Calculated properties

When the reaction SiH2(g) + H* → SiH3* (insertion in a surface bond) at a surface Ga atom on H-covered GaN(0001) (H on three top atoms in four, 1.05 nm² cell) is calculated with RPBE//r2SCAN+rVV10 (remark: not checked against measurements; a structure isn't fully relaxed), the adsorption energy before reaction (negative if bound) is -1.23 eV and the reaction energy (from the separated reactants to the product) is -2.26 eV.
When a surface C atom (bonded to 3 H, and to C of the adsorbate; 1.7 Å below the adsorbate-free surface's top heavy atom) beside reacted butanal (turned into C5H11O (with CH3 from the slab, on Si)) on amorphous SiO2 surface at a coverage of 4.1 Si-CH3 groups per nm² (surface coverage 0.69 nm⁻²) is calculated with PBEsol ΔSCF on r2SCAN+rVV10 geometries (remark: its lab check passed, but had no case like this; one small patch, and a learned potential made the glass; other products may be lower), the core-level C 1s binding energy (from the vacuum level of the adsorbate-free surface, calibrated to one measured line) is 289.16 eV.
We ran HSE06 on a Si DB backed by three C atoms near the 4H-SiC(0001)/Al2O3 interface (0.8 Å into the 4H-SiC from interface 1, the Si face, (0001), of 4H-SiC against Al2O3, total charge +1, reaction: Si-H → bare Si + H in a nearby bond) (remark: one path at one site in one model; the end is hardly a minimum; this method missed its lab check) and found that its reverse barrier is 0.01 eV.
When the reaction SiH2Cl2(g) → SiHCl2* + H* (dissociative adsorption) at neighbouring atoms of two dimers in one row (bare Si and bare Si) on otherwise H-covered Si(001) with a (2×1) reconstruction (periodic surface cell, 2.36 nm²) is calculated with HSE06-D3(BJ)//r2SCAN+rVV10 (remark: not checked against measurements), the adsorption energy before reaction (negative if bound) is -0.58 eV and the reaction energy (from the separated reactants to the product) is -2.78 eV.
When the gas-phase dissociative electron attachment e⁻ + TeH(OMe) → TeH + OCH3⁻ is calculated with PBE0-D3(BJ)//ωB97X-D3(BJ) (remark: not checked against measurements), the thermochemical threshold energy at 0 K is 0.48 eV.
When the reaction Si-C + H2 → Si-H + H-C of one molecule with one Si-C bond in amorphous Si42C10O64 cell representing H-free SiOC with 9 at.% C (at one 1.98 Å bond picked for a low transition state and for a low product, with the attacked Si bonded to 3 O and 1 C, and the leaving C to 4 Si at angles of 108°, 108° and 120° to the bond) is calculated with PBE0-D3(BJ) on r2SCAN+rVV10 geometries (remark: barely checked against measurements; the glass is a bond-switching model; other bonds change too; probably about 0.2 eV too low, to judge by coupled cluster on molecules), the transition-state energy (relative to the free gas and the empty glass) is 1.68 eV and the activation barrier (from the molecule's lowest state beside the bond) is 1.83 eV.
We ran a mean-field microkinetic model on r2SCAN+rVV10//rev-vdW-DF2 (worse than guessing on published processes) on thermal ALD of TiSi on Si-terminated TiSi(210) (axes b < c < a) from TiBr4, then SiCl4, then H2 (doses: 10 Pa for 2 s then 100 Pa for 10 s then 100 Pa for 10 s, with 5 s purges) (remark: this model missed its lab check; no growth of TiSi; that may be false, as this functional puts deposition too far uphill) and found that its net Si growth per cycle (100 °C) is 0.00 atoms/nm² and its net Ti growth per cycle (100 °C) is 0.00 atoms/nm².
We ran CCSD(T)//PBE0-D3(BJ) on the gas-phase reaction Ga(NMe2)2(OH) → Ga(NMe2)(OH) + NMe2 (remark: not checked against measurements) and found that its bond dissociation enthalpy at 298 K is 312.0 kJ/mol.
When the gas-phase reaction WCp2H2 + H2O → WCpH2(OH) + CpH is calculated with transition-state theory on ωB97M(2)//PBE0-D3(BJ) (remark: not checked against measurements; the barrier from the reactants' complex may be much higher), the log10 of the rate per molecule in s⁻¹ under 100 Pa of the co-reactant (200 °C) is -17.9, the log10 of the rate per molecule in s⁻¹ under 100 Pa of the co-reactant (300 °C) is -14.3 and the log10 of the rate per molecule in s⁻¹ under 100 Pa of the co-reactant (400 °C) is -11.8.
We ran r2SCAN on an O atom (bonded to 3 Ga; 3.36 Å from the defect) at interstitial H (charge +1; as a hydroxyl; nearest metals Ga at 2.3 Å, Ga at 2.4 Å, Ga at 2.5 Å, Ga at 2.7 Å and Ga at 3.1 Å) in amorphous Ga2O3 (remark: such values missed their lab check; a learned potential made the glass) and found that its quadrupole coupling C_Q of ¹⁷O is 6.19 MHz and its field-gradient asymmetry η is 0.45.
When the gas-phase reaction GaCl2(OiPr) → GaHCl2 + Me2CO is calculated with CCSD(T)//PBE0-D3(BJ) (remark: not checked against measurements), the activation enthalpy at 298 K (one step) is 122.0 kJ/mol.
When a Ga atom (bonded to 4 O; 1.94 Å from the defect) at an O vacancy (charge 0; the missing O was bonded to 3 Ga; nearest metals Ga at 1.4 Å, Ga at 1.7 Å, Ga at 1.9 Å, Zn at 3.5 Å and Zn at 3.5 Å) in amorphous InGaZnO_x (In/Ga/Zn molar ratio 1/3/2) is calculated with HSE06 on r2SCAN geometries (remark: such values missed their lab check; a learned potential made the glass), the quadrupole coupling C_Q of ⁷¹Ga is 28.7 MHz.